crystal	symmetry	case	method	remark	result
tetragonal PtCuAl2	No. 119	-	MS-PBEl	-	density of states within about 0.2 eV of the Fermi level 0.220 states/eV per atom; mean Fermi velocity 8.368 10⁵ m/s
tetragonal NbNi2Si2	No. 139	-	AM05	-	density of states within about 0.2 eV of the Fermi level 0.586 states/eV per atom
hexagonal TaNiSb	No. 194	-	DFT-PBEsol	doubtful	density of states within about 0.2 eV of the Fermi level 0.712 states/eV per atom; Drude plasma energy (along c) 3.402 eV
Mo2PtNi	Pmm2	on the lattice of Mo2PtAg	DFT-PBEsol	-	density of states within about 0.2 eV of the Fermi level 0.907 states/eV per atom; mean Fermi velocity 3.057 10⁵ m/s; Drude plasma energy (mean over directions) 4.681 eV; resistivity times mean free path, ρλ (mean over directions) 9.575 10⁻¹⁶ Ω m²
Mo2WB6	R-3m	-	DFT-HSE06	-	density of states within about 0.2 eV of the Fermi level 0.254 states/eV per atom
hexagonal ScTiIr	No. 189	-	DFT-r2SCAN	-	density of states within about 0.2 eV of the Fermi level 1.124 states/eV per atom
hexagonal V4SnO2Se	No. 187	-	DFT-HSE06	-	density of states within about 0.2 eV of the Fermi level 0.272 states/eV per atom
trigonal MoRuIrO6	No. 156	-0.5% biaxial strain in the (0001) plane	HSE12s	-	density of states within about 0.2 eV of the Fermi level 0.169 states/eV per atom; spin polarisation near the Fermi level 24.07 %; largest spin moment on one atom 1.417 μB; energy relative to the unstrained cell 2.859 meV/atom; mean in-plane stress, positive in tension -3.326 GPa
rhombohedral Au3InSnBi	No. 146	-	r2SCAN+SOC	-	density of states within about 0.2 eV of the Fermi level 0.363 states/eV per atom
NaCl-type InSe	-	+2% uniaxial strain along [001]	DFT (LDA)	-	density of states within about 0.2 eV of the Fermi level 0.470 states/eV per atom; mean Fermi velocity 8.739 10⁵ m/s; energy relative to the unstrained cell 1.897 meV/atom; uniaxial stress, positive in tension 1.095 GPa
rhombohedral In2Te	No. 166	at 4 GPa	r2SCAN+SOC	-	density of states within about 0.2 eV of the Fermi level 0.315 states/eV per atom
tetragonal ordered Ba0.5Sr0.5Zn	No. 123	-	DFT-r2SCAN	-	density of states within about 0.2 eV of the Fermi level 0.668 states/eV per atom; mean Fermi velocity 4.957 10⁵ m/s; Drude plasma energy (mean over directions) 4.363 eV; Drude plasma energy (in the basal plane) 4.597 eV; Drude plasma energy (along c) 3.853 eV; resistivity times mean free path, ρλ (mean over directions) 16.11 10⁻¹⁶ Ω m²